Q: What does r2SCAN meta-GGA give for AlIrNiY2 in Imm2?
A: The elastic constant (C44) is 21.9 GPa, the elastic constant (C55) is 56.5 GPa and the elastic constant (C66) is 37.8 GPa.

Task: estimate the HSE06 hybrid DFT result for GaGeBr in Cmcm.
Answer: computed least direct gap 0.93 eV and computed band gap with spin-orbit coupling 0.93 eV

Q: What does r2SCAN meta-GGA give for Rh6Sc5Y in Cmmm?
A: The electrons per atom (filled shells, Y 4d) is 2.2, the band centre from the Fermi level (filled shells, Y 4d) is -2.92 eV, the electrons per atom (filled shells, Sc 3d) is 1.7, the band centre from the Fermi level (filled shells, Sc 3d) is -2.69 eV, the electrons per atom (filled shells, Rh 4d) is 8.4 and the band centre from the Fermi level (filled shells, Rh 4d) is -2.89 eV.

Task: estimate the r2SCAN meta-GGA result for ZrFe4Ge6 in I-42m (remark: metallic, and in good metals electrons carry most of the heat).
Answer: bulk over shear modulus 1.36, longitudinal sound speed 5.60 km/s, transverse sound speed 3.41 km/s, mean sound speed 3.76 km/s, Debye temperature 457 K and minimum lattice thermal conductivity 1.1 W/(m K)

Task: estimate the HSE06 hybrid DFT result for Cu2AsPO7 in Cm.
Answer: computed least direct gap 4.27 eV

Task: estimate the r2SCAN meta-GGA result for Al2Ag5La in Immm.
Answer: bulk modulus 82 GPa

Q: What does r2SCAN meta-GGA give for Ni4TiZrHfAs4 in Pm?
A: The energy of formation is -0.81 eV/atom.

Task: estimate the r2SCAN meta-GGA result for AcRbSiO4 in P21/m.
Answer: energy of formation -3.09 eV/atom

Task: estimate the r²SCAN+rVV10 result for CsSrInBr6 in P312.
Answer: mean electron mass 0.82 m_e

Q: What does r2SCAN meta-GGA give for Cu2NiY8 in C2/m?
A: The nearest neighbours (Y–Cu) is 2.74 Å and the nearest neighbours (Y–Ni) is 2.91 Å.

Q: What does r²SCAN+rVV10 give for CuSrKBr4 in P21/m?
A: The distance to the next valence band is 0.01 eV.

Task: estimate the r²SCAN+rVV10 result for Ag2Ba2S3 in C2/m.
Answer: electron density of states mass 0.36 m_e, effective density of conduction states at 300 K 5.3e+18 per cm³, distance to the next conduction band 0.65 eV, hole mass 0.86 m_e, hole density of states mass 1.7 m_e and effective density of valence states at 300 K 5.5e+19 per cm³